Computed values

K3Na2Cl5 (Immm), (100) surface, 8.3 Å film
functional: LDA
remark: doubtful: it includes the strain energy of another functional's geometry
surface energy per unit area: 0.43 J m-2

CsCl-type ZrRu
functional: PBE
remark: doubtful: it includes the strain energy of another functional's geometry
E_f: -0.63 eV atom⁻¹
experimental value: formation enthalpy = -150 kJ/mol (calorimetry)

ZrGe2SiO8 (Cmmm, orthorhombic)
functional: SevenNet-l3i5 (machine-learned potential)
E_f: -2.17 eV atom⁻¹

AgLi2Cl3 (Immm, orthorhombic)
functional: PBEsol
computed max. energy gap near EF: 2.507 eV
computed energy gap between occupied and unoccupied states: 2.507 eV

Hf3S4Se2, vanadium-on-Hf substitution (next to 5 S and 1 Se) in a sheet, 1 in 9
functional: PW91
remark: doubtful: the moment doesn't fit the electron count, so bands are partly filled on this k-mesh
computed max. energy gap near EF: 0.342 eV
computed energy gap between occupied and unoccupied states: 0.000 eV

WHfO4(1 0 1) surface (P4/mmm, tetragonal), 8.6 Å film
functional: PBE
remark: doubtful: it includes the strain energy of another functional's geometry
surface energy per unit area: 0.97 J m-2

NiPdPtFe (Pmmm, orthorhombic)
functional: MACE-MPA-0 (machine-learned potential)
G_VRH: 83.24 GPa
E_Hill: 218.3 GPa
Poisson's ratio (Voigt–Reuss–Hill average): 0.312

AlGaP2 (R3m, rhombohedral), neutral Al-on-P antisite (Al_P) (next to 3 Ga and 1 P), 28-atom cell, from the pure elements
functional: LDA
remark: doubtful: it includes the strain energy of another functional's geometry
formation energy E_f: 1.89 eV

ZrHgS3 (R-3c, rhombohedral)
functional: SCAN
mean atomic volume: 22.6 A^3/atom

Si2CGe (P3m1, trigonal), neutral Si-on-Ge antisite (Si_Ge) (site 2 of 2), 32-atom cell, from the pure elements
functional: PBEsol
formation energy E_f: -0.29 eV

SnSi3 (C2/m, monoclinic)
functional: PET-MAD-S 1.6 (machine-learned potential)
Debye temperature from elastic constants: 399.8 K

ZnMg3O4 (Cmmm, orthorhombic), neutral Zn-on-Mg antisite (Zn_Mg) (site 2 of 2), 32-atom cell, from the pure elements
functional: LDA
remark: doubtful: it includes the strain energy of another functional's geometry
formation energy E_f: 3.01 eV

zinc silicate-II, Ga-on-Zn substitution (Ga_Zn), 1 in 8
functional: PBE
substitutional energy: 1.01 eV

LiZn (Fd-3m), (001) surface, 4.5 Å film
functional: LDA
vacuum work function: 3.46 eV

Ga2Sc3N5(1 1 0) surface (I4/mmm, tetragonal), 8.8 Å film
functional: PBEsol
average nearest-neighbor distance: 2.124 Å
film thickness (nucleus to nucleus): 6.597 Å
closest atom–atom distance: 2.063 Å

FeZnTe2 (P-3m1, trigonal)
functional: PBEsol
E_f: -0.06 eV atom⁻¹